Calculated properties

| crystal | case | theory | remark | ¹⁷O quadrupolar coupling constant C_Q [MHz] | electric-field-gradient (EFG) asymmetry η |
|---|---|---|---|---|---|
| InGaZnO4 (amorphous, quench rate = 3 K/ps) | O atom (bonded to 1 In and 2 Ga; 2.97 Å from the defect) at an O vacancy holding two H (charge +2; as one H on metal and a hydroxyl; the missing O was bonded to 2 In, 1 Ga and 1 Zn; nearest metals Ga at 1.9 Å, Zn at 2.1 Å, In at 2.3 Å, In at 2.5 Å and Zn at 3.3 Å) | r2SCAN | such values missed their lab check; a learned potential made the glass | 4.68 | 0.12 |